* aqueous cleavage of the Si-O bond of SiF3-OSO2OH (a cluster model of SiO2 in sulfuric acid) by HF with H3O⁺, 3 further explicit waters, etchant at 1 mol/L, its parts already together, associative path: LC-ωPBE-D3(BJ)/SMD//B3LYP-D4 (remark: this method missed its lab check; in ωB97M-V/SMD it lies below a neighboring minimum, so is no barrier from that side) Gibbs free energy of TS2 (Si–O bond cleavage) relative to the separated reactants at 25 °C -22.8 kJ mol⁻¹
* the aqueous cleavage of the Zn-O bond of Zn(OH)(H2O)2-OIn(OH)2(H2O) (a cluster model of an oxide of In, Ga, Zn or Sn, such as IGZO or ITO) by oxalic acid, 3 further explicit waters, etchant at 1 mol/L, a path on which the metal first binds the new group: PBE0-D3(BJ)/SMD//B3LYP-D4 (remark: this method missed its lab check; the vibrations don't confirm a saddle; includes the metal's uptake of water; the metal may hold too few waters; forms with a further bridge, which can be much lower, were left out) free energy of the second transition state (formation of the Zn–O bond) relative to the isolated reactants at 25 °C -69.4 kJ mol⁻¹
* aqueous cleavage of the In-O bond of In(OH)2(H2O)-OGa(OH)2(H2O) (a cluster model of an oxide of In, Ga, Zn or Sn, such as IGZO or ITO) by oxalic acid, 3 further explicit waters, etchant at 1 mol/L, a path on which the metal first binds the new group: ωB97M-V/C-PCM//B3LYP-D4 (remark: this method missed its lab check; no saddle was found, so a constrained structure stands in for it; includes the metal's uptake of water; the metal may hold too few waters; forms with a further bridge, which can be much lower, were left out) free energy of the second transition state (formation of the In–O bond) relative to the isolated reactants at 25 °C -38.3 kJ mol⁻¹
* HCl-mediated Ge–Si bond scission in the SiGe model cluster Ge(SiH3)(OH)2-SiH3 in water, 3 further explicit waters, etchant at 1 mol/L, its parts already together, direct path with no adduct: r²SCAN-D4/SMD//B3LYP-D4 (remark: this method missed its lab check; in ωB97M-V/SMD it lies below a neighboring minimum, so is no barrier from that side) G(TS2, 2 H transfers) − G(separated reactants) at 25 °C 121.3 kJ mol⁻¹